{"formula": "SrCaNF", "sg": "R3m", "xc": "r²SCAN", "largest electro-optic tensor element rij [pm/V]": 5.96, "max. electro-optic FOM (n³r) [pm/V]": 52.4, "largest electro-optic n³r normalised to the permittivity along the field [pm/V]": 3.03}
{"formula": "calcium pyrosulfate (CaS₂O₇)", "sg": "P-1", "case": "n-type carriers", "xc": "r²SCAN + SOC", "thermopower at 900 K for a doping level of 1e+18 cm⁻³ [μV/K]": -586, "thermopower at 900 K for a doping level of 1e+19 cm⁻³ [μV/K]": -388, "thermopower at 900 K for a doping level of 1e+20 cm⁻³ [μV/K]": -199, "thermopower at 900 K for a doping level of 1e+21 cm⁻³ [μV/K]": -47}
{"formula": "BaBe₂(BO₃)₂", "sg": "Fddd", "case": "n-type carriers", "xc": "r²SCAN + SOC", "thermopower at 600 K for a doping level of 1e+18 cm⁻³ [μV/K]": -573, "thermopower at 600 K for a doping level of 1e+19 cm⁻³ [μV/K]": -379, "thermopower at 600 K for a doping level of 1e+20 cm⁻³ [μV/K]": -210, "thermopower at 600 K for a doping level of 1e+21 cm⁻³ [μV/K]": -84}
{"formula": "lithium hexafluoroaurate (LiAuF₆)", "sg": "R-3", "xc": "r²SCAN", "ε(0)": 5.2}
{"formula": "αII-vanadyl phosphate", "case": "n-type carriers", "xc": "r²SCAN + SOC", "remark": "The electrons are so heavy that they may hop rather than move in bands, which the calculation assumes", "maximum power factor per unit relaxation time (PF/τ) at room temperature [×10¹⁰ W/(m K² s)]": 11, "maximum power factor per unit relaxation time (PF/τ) at 600 K [×10¹⁰ W/(m K² s)]": 17, "maximum power factor per unit relaxation time (PF/τ) at 900 K [×10¹⁰ W/(m K² s)]": 16}
{"formula": "rhombohedral GST-427", "xc": "r²SCAN+rVV10", "percent change in lattice parameter a per 1% change in volume": 0.24, "linear strain along c (%) per 1% increase in volume": 0.53}
{"formula": "Ti₃NbC₄", "sg": "Cmmm", "xc": "r²SCAN", "remark": "without LO-TO splitting", "highest Γ-point phonon frequency [cm^-1]": 759}
{"formula": "Cu₂HgSnSeS₃", "sg": "Cm", "case": "at T = 300 K", "xc": "r²SCAN", "lattice heat conductivity [W/m·K]": 1.8, "κ_lat without phonon-isotope scattering [W/m·K]": 1.8, "lattice thermal conductivity at a grain size of 100 nm [W/m·K]": 1.1, "thermal diffusivity of the lattice [mm²/s]": 1.0, "CV per unit volume [MJ/(m³ K)]": 1.75, "mode-heat-capacity-weighted average anharmonic linewidth as a percentage of frequency": 3.8}
{"formula": "manganese phosphorus triselenide (MnPSe₃)", "sg": "R-3", "case": "at T = 300 K", "xc": "r²SCAN+rVV10", "κL along a in a single 100 nm grain [W/m·K]": 2.9, "grain-interior phonon thermal conductivity parallel to b at 100 nm grain size [W/m·K]": 2.9, "single-grain lattice thermal conductivity κl (c axis, 100 nm grain) [W/m·K]": 0.53}
{"formula": "GdGaGe₂O₇", "sg": "P2₁/c", "case": "at T = 600 K", "xc": "r²SCAN", "phonon frequency below which 50% of the heat is carried [cm^-1]": 56, "phonon frequency below which 90% of the heat is carried [cm^-1]": 148}
{"formula": "Rb₂LuScS₄", "sg": "P-3m1", "case": "at T = 600 K", "xc": "r²SCAN+rVV10", "phonon frequency below which 50% of the heat is carried [cm^-1]": 59, "phonon frequency below which 90% of the heat is carried [cm^-1]": 169}
{"formula": "BaIrIn₄", "sg": "Pmma", "xc": "r²SCAN", "mean Ba on-site force constant [N/m]": 64, "mean Ir on-site force constant [N/m]": 147, "mean In on-site force constant [N/m]": 87}
{"formula": "LuCuO₃", "sg": "Pnma", "case": "at T = 300 K", "xc": "r²SCAN", "size of cubic forces relative to harmonic forces in per cent for classical thermal motion": 16, "percentage share of four-phonon interactions in the scattering of heat-conducting phonons": 5, "percentage of lattice thermal conductivity from wave-like tunnelling": 4}
{"formula": "AuAl₅S₈", "sg": "F-43m", "xc": "r²SCAN", "remark": "signs depend on the cell's orientation", "d14 coefficient [pC/N]": -2.4}
{"formula": "Ni₂P₂Se₃S₃", "sg": "P1", "xc": "r²SCAN+rVV10", "one-dimensional rms displacement of Ni atoms at 0 K [Å]": 0.047, "one-dimensional rms displacement of P atoms at 0 K [Å]": 0.045, "one-dimensional rms displacement of Se atoms at 0 K [Å]": 0.043, "one-dimensional rms displacement of S atoms at 0 K [Å]": 0.052}
{"formula": "Ca₄SnSe₅", "sg": "C2/m", "case": "n-type carriers", "xc": "HSE06 + SOC", "thermopower at 900 K for a doping level of 1e+18 cm⁻³ [μV/K]": -645, "thermopower at 900 K for a doping level of 1e+19 cm⁻³ [μV/K]": -447, "thermopower at 900 K for a doping level of 1e+20 cm⁻³ [μV/K]": -255, "thermopower at 900 K for a doping level of 1e+21 cm⁻³ [μV/K]": -99}
{"formula": "LaZn2PN4", "sg": "I-42m", "case": "electrons", "xc": "HSE06 + SOC", "thermopower at room temperature for a doping level of 1e+18 cm⁻³ [μV/K]": -351, "thermopower at room temperature for a doping level of 1e+19 cm⁻³ [μV/K]": -167, "thermopower at room temperature for a doping level of 1e+20 cm⁻³ [μV/K]": -48}
{"formula": "calcite-type cadmium carbonate", "xc": "r²SCAN", "highest infrared-active longitudinal optical mode frequency [cm^-1]": 1546}
{"formula": "AuInS", "sg": "P2₁/c", "case": "at T = 300 K", "xc": "r²SCAN", "Λ_median of heat-carrying phonons [nm]": 97, "median heat-carrier speed [km s⁻¹]": 1.5, "median τ of heat-carrying phonons [ps]": 53}
{"formula": "hexagonal zirconium monoxide", "sg": "P-62m", "case": "n-type carriers", "xc": "r²SCAN + SOC", "remark": "The undoped crystal's own electrons and holes change the coefficient by 10 μV/K or more up to 10²⁰ per cm³ at 300 K, up to 10²⁰ at 600 K and up to 10²⁰ at 900 K, and the second set's often at heavier doping and lower temperature too. Those values, of which some even have their sign reversed, hang on the overlap, and on giving electrons and holes the same relaxation time. r2SCAN can close a real gap. HSE06 gives these bands no gap", "thermopower at 900 K for a doping level of 1e+18 cm⁻³ [μV/K]": 2, "thermopower at 900 K for a doping level of 1e+19 cm⁻³ [μV/K]": -1, "thermopower at 900 K for a doping level of 1e+20 cm⁻³ [μV/K]": -23, "thermopower at 900 K for a doping level of 1e+21 cm⁻³ [μV/K]": -85}
{"formula": "LiSCN", "sg": "Pnma", "xc": "r²SCAN+rVV10", "remark": "without LO-TO splitting", "highest Γ-point phonon frequency [cm^-1]": 2102}
{"formula": "lead palladium oxide (PbPdO₂)", "sg": "Imma", "case": "n-type carriers", "xc": "HSE06 + SOC", "maximum power factor per unit relaxation time (PF/τ) at room temperature [×10¹⁰ W/(m K² s)]": 11, "maximum power factor per unit relaxation time (PF/τ) at 600 K [×10¹⁰ W/(m K² s)]": 31, "maximum power factor per unit relaxation time (PF/τ) at 900 K [×10¹⁰ W/(m K² s)]": 53}
{"formula": "monoclinic zinc diarsenide", "xc": "r²SCAN", "mean phonon frequency ⟨ω⟩ for Zn atoms [cm^-1]": 151, "mean phonon frequency ⟨ω⟩ for As atoms [cm^-1]": 181}
{"formula": "CaCO3", "sg": "P-1", "xc": "r²SCAN", "optical permittivity ε_opt": 2.68, "ionic permittivity": 5.06, "refr. index": 1.64, "Δn": 0.192, "electronic zero-frequency reflectivity R(0)": 0.058, "electronic contribution to the polarizability [Å³ per formula unit]": 5.14, "experiment": "CaCO3 (R-3c): size of the birefringence 0.172 (chalk pigment); CaCO3 (calcite): refractive index 1.658 (at 589 nm, one index of a birefringent crystal); CaCO3 (calcite, R-3c): electronic permittivity 2.182 (along c, extrapolated from visible refractive index, refractive index dispersion)"}